DFT results

| Crystal | System | Method | Closest zinc–selenium distance, charge state +2 [angstrom] |
|---|---|---|---|
| rhombohedral Bi2Se3 | interstitial zinc atom (Zn_i) | DFT-HSE06 | 2.37 |